{"formula": "hexagonal TbCuIn", "sg": "P-62m", "xc": "r2SCAN meta-GGA", "mean Bader charge (Tb) [e]": 1.47, "mean Bader charge (Cu) [e]": -0.99, "mean Bader charge (In) [e]": -0.48}
{"formula": "rhombohedral thulium(III) formate (Tm(HCO2)3)", "sg": "R3m", "xc": "HSE06 hybrid DFT", "remark": "4f levels left out", "theoretical band gap [eV]": 5.80}